crystal; space group; theory; average energy of a set of vacancies [eV]
Nb2BeSi; P21/m, No. 11; r2SCAN; 3.24
Sc5MgAl4; P4/mmm; r2SCAN; 1.13
MnPtSb; F-43m; r2SCAN; 1.68
U2RhGa3; Cm, No. 8; r2SCAN; 1.29
TbMgCo4; F-43m, No. 216; r2SCAN; 1.50
Fe4Al3; P1, No. 1; r2SCAN; 0.90
Zr2CuSi2; C2/m, No. 12; r2SCAN; 2.05
Pd6Zn3In; P21/m, No. 11; r2SCAN; 0.82